Compound; Symmetry; System; Method; Volume [Å³ per atom]
Ni10SnSiSe4; Cmmm; -; r²SCAN+rVV10; 14.6
Mn4HgO5; I4/m; no spin; mBEEF; 9.7